crystal	space group	method	AgZnInTe3–AgZnInSe3 mixing energy (Cm endmembers as reference) [meV atom⁻¹]
Ag2Zn2In2TeSe5	P1	HISS	6.904